First-principles data

Mo1 N2 Zr1 in P-6m2; BLYP; density of states within about 0.2 eV of the Fermi energy: 0.538 states/eV per atom
Co1 Ge3 Pd2 Ti3 in Amm2; WC; density of states within about 0.2 eV of the Fermi energy: 0.771 states/eV per atom
Ni1 Pd1 in R-3m, (11-20) surface plane, film 7.9 angstroms in thickness; PBE; density of states within about 0.2 eV of the Fermi energy: 1.553 states/eV per atom; degree of spin polarisation around E_F: -70.14 %; maximum spin magnetic moment on a single atom: 0.890 Bohr magnetons
Mn1 Ni1 S2 in R-3m, (10-10) surface plane, film 5.8 angstroms in thickness; LDA (remark: doubtful); density of states within about 0.2 eV of the Fermi energy: 0.597 states/eV per atom; degree of spin polarisation around E_F: 11.96 %; maximum spin magnetic moment on a single atom: 2.710 Bohr magnetons
V3B2 in P4/mbm; PBEsol; density of states within about 0.2 eV of the Fermi energy: 0.369 states/eV per atom
SrCo2P2 in I4/mmm; PBEsol; density of states within about 0.2 eV of the Fermi energy: 0.712 states/eV per atom; degree of spin polarisation around E_F: 28.80 %; maximum spin magnetic moment on a single atom: 0.335 Bohr magnetons
N3 Nb1 Ti1 Zr1 in Imm2; WC; density of states within about 0.2 eV of the Fermi energy: 0.389 states/eV per atom
Fe3 Ni1 in Cmmm, (010) surface plane, film 7.8 angstroms in thickness; PBEsol (remark: doubtful); density of states within about 0.2 eV of the Fermi energy: 0.916 states/eV per atom; degree of spin polarisation around E_F: -47.29 %